| Formula | Space group | Method | Theoretical direct band gap [eV] |
|---|---|---|---|
| Ag2O3 | Fdd2 | WC | 0.614 |
| C18H12N4 | P-1 | HSE06+D3 | 2.337 |